| formula | case | theory | remark | Arrhenius Ea for molecular desorption at 250 °C [eV] | log10 of the molecular desorption rate constant in s⁻¹ at 150 °C | log10 of the molecular desorption rate constant in s⁻¹ at 250 °C | log10 of the molecular desorption rate constant in s⁻¹ at 350 °C | log10 of the molecular desorption rate constant in s⁻¹ at 450 °C |
|---|---|---|---|---|---|---|---|---|
| amorphous SiO2 with 4.1 OH/nm² | (tert-butylimido)tris(dimethylamido)tantalum adsorbed, 1.45 nm² cell | transition-state theory on optB88-vdW//r2SCAN+rVV10 | not checked against measurements; one patch of a glass that a learned potential made; the slab has a lower form | 1.64 | 0.7 | 4.4 | 6.9 | 8.7 |
| amorphous Si3N4 with surface densities of 4.3 NH2 and 4.3 NH per nm² | (1-ethyl-1,4-cyclohexadiene)(ethylbenzene)ruthenium adsorbed, 1.16 nm² cell | transition-state theory on optB88-vdW//r2SCAN+rVV10 | not checked against measurements; crowded by its periodic images; one patch of a glass that a learned potential made; the slab has a lower form | 1.06 | 5.5 | 7.9 | 9.5 | 10.7 |